| Crystal | Space group | Method | Result |
|---|---|---|---|
| Ni2MnAl | No. 123 | r²SCAN | mean Bader charge (Ni) -1.12 e; mean Bader charge (Mn) 0.53 e; mean Bader charge (Al) 1.72 e |
| Sc3SbSe2 | No. 15 | r²SCAN | mean Bader charge (Sc) 1.59 e; mean Bader charge (Sb) -1.69 e; mean Bader charge (Se) -1.54 e |